Computed values

Crystal  Space group  Case  experiment  Theory  Remark  Result
trigonal RuSbBr6  P-31m  -  -  LDA  doubtful: the smearing may have much effect on the result  density of states N(E) averaged over approximately EF ± 0.2 eV 0.868 states/eV per atom; spin polarization P close to the Fermi level -33.22 %; largest atomic spin magnetic moment 0.278 μB
Pb3C5  Cm  -  -  rev-vdW-DF2  -  density of states N(E) averaged over approximately EF ± 0.2 eV 0.225 states/eV per atom
cubic In  Im-3m  -  -  PBEsol  -  density of states N(E) averaged over approximately EF ± 0.2 eV 0.452 states/eV per atom; Fermi-surface average of vF 15.25 10⁵ m/s; stiffness matrix element C11 42.57 GPa; stiffness matrix element C12 44.58 GPa; stiffness matrix element C44 11.31 GPa
tetragonal ordered Ni3Ga0.5Al0.5  P4/mmm  pressurized to 4.5 GPa  -  PBE  -  density of states N(E) averaged over approximately EF ± 0.2 eV 0.770 states/eV per atom; spin polarization P close to the Fermi level -48.89 %; largest atomic spin magnetic moment 0.266 μB
Au  Fm-3m  -  shear modulus = 27.5 GPa, Young's modulus = 80 GPa (fcc, 298 K), C11 = 192.3 GPa (single crystal, 300 K, adiabatic), C12 = 164 GPa (single crystal, 298 K, adiabatic)  PBEsol  -  density of states N(E) averaged over approximately EF ± 0.2 eV 0.283 states/eV per atom; Fermi-surface average of vF 13.39 10⁵ m/s; shear modulus (VRH average) 24.74 GPa; isotropic Young's modulus in the Voigt–Reuss–Hill (VRH) scheme 70.90 GPa; stiffness matrix element C11 194.5 GPa; stiffness matrix element C12 167.0 GPa
LaLi  Pm-3m  -  -  PBE  -  density of states N(E) averaged over approximately EF ± 0.2 eV 1.583 states/eV per atom; Fermi-surface average of vF 3.590 10⁵ m/s
orthorhombic ordered Sn0.5Ge0.25Si0.25  Pmm2  -0.75% axial strain in the [100] direction  -  PBEsol  doubtful  density of states N(E) averaged over approximately EF ± 0.2 eV 0.083 states/eV per atom
trigonal PtTe2  P-3m1  -  -  r2SCAN+rVV10  -  density of states N(E) averaged over approximately EF ± 0.2 eV 0.383 states/eV per atom; Fermi-surface average of vF 5.439 10⁵ m/s
cubic Zr3VC4  Pm-3m  at the lattice parameters of Zr3TaC4  -  PBEsol  -  density of states N(E) averaged over approximately EF ± 0.2 eV 0.353 states/eV per atom; shear modulus (VRH average) 160.0 GPa; isotropic Young's modulus in the Voigt–Reuss–Hill (VRH) scheme 384.3 GPa; stiffness matrix element C11 445.3 GPa; stiffness matrix element C12 98.50 GPa; stiffness matrix element C44 151.6 GPa
PbHfNP  -  sheet, +1.5% biaxial strain in its plane  -  PBE  -  density of states N(E) averaged over approximately EF ± 0.2 eV 0.260 states/eV per atom; strain-induced change in total energy 7.064 meV/atom; mean in-plane 2D stress (positive = tensile) 2.699 N/m
tetragonal CuSn2ZnO4  P4mm  -  -  PBE+D3(BJ)  -  density of states N(E) averaged over approximately EF ± 0.2 eV 0.233 states/eV per atom
cubic WCo2Si  Fm-3m  -  -  PBEsol  -  density of states N(E) averaged over approximately EF ± 0.2 eV 1.409 states/eV per atom; Fermi-surface average of vF 2.011 10⁵ m/s; spin polarization P close to the Fermi level -47.31 %; largest atomic spin magnetic moment 0.394 μB
hexagonal WVS4  P-6m2  -  -  LDA  -  density of states N(E) averaged over approximately EF ± 0.2 eV 0.490 states/eV per atom; largest atomic spin magnetic moment 0.000 μB
tetragonal RuCoSi4  P4/mmm  pressurized to 8 GPa  -  PBEsol  -  density of states N(E) averaged over approximately EF ± 0.2 eV 0.392 states/eV per atom
trigonal CuGe2SnTe5  P3m1  -  -  LDA  -  density of states N(E) averaged over approximately EF ± 0.2 eV 0.601 states/eV per atom
B2 VFe  -  -  ordered moment = 0.91 μB (for Fe, ordered alloy, average Fe moment)  SCAN  doubtful  density of states N(E) averaged over approximately EF ± 0.2 eV 0.865 states/eV per atom; Fermi-surface average of vF 4.047 10⁵ m/s; spin polarization P close to the Fermi level 7.44 %; largest atomic spin magnetic moment 2.295 μB
KTiOTe  Pmm2  on the lattice of KTiOSe  -  LAK  -  density of states N(E) averaged over approximately EF ± 0.2 eV 0.111 states/eV per atom; spin polarization P close to the Fermi level 43.97 %; largest atomic spin magnetic moment 0.910 μB
Ti2AlN  P63/mmc  -  -  BLYP  -  density of states N(E) averaged over approximately EF ± 0.2 eV 0.476 states/eV per atom
tetragonal CuSnO2  P4mm  -  -  vdW-DF-cx  doubtful: it relaxed to a cell whose proportions differ from the given one's by over 8%  density of states N(E) averaged over approximately EF ± 0.2 eV 0.484 states/eV per atom; Fermi-surface average of vF 3.267 10⁵ m/s
Rh2ZnGe3  Fmm2  -  -  WC  -  density of states N(E) averaged over approximately EF ± 0.2 eV 0.465 states/eV per atom
orthorhombic BaZrGe2  Pmn2_1  +2% axial strain in the [010] direction  -  PBEsol  -  density of states N(E) averaged over approximately EF ± 0.2 eV 0.594 states/eV per atom; strain-induced change in total energy 2.402 meV/atom; applied uniaxial stress (σ > 0 for tension) 1.653 GPa
trigonal Hf2S2SeTe  P3m1  biaxial ε∥ = -1.2%, (0001) plane  -  rev-vdW-DF2  -  density of states N(E) averaged over approximately EF ± 0.2 eV 0.383 states/eV per atom; strain-induced change in total energy 3.480 meV/atom; mean in-plane stress σ∥ (positive = tensile) -1.812 GPa
rhombohedral HfNaTeSe  R3m  pressurized to 8 GPa  -  PBE  -  density of states N(E) averaged over approximately EF ± 0.2 eV 0.401 states/eV per atom; Fermi-surface average of vF 5.265 10⁵ m/s
rhombohedral Ti3HfCN3  R3m  biaxial ε∥ = +1.5%, (0001) plane  -  r2SCAN  -  density of states N(E) averaged over approximately EF ± 0.2 eV 0.360 states/eV per atom; strain-induced change in total energy 7.527 meV/atom; mean in-plane stress σ∥ (positive = tensile) 7.801 GPa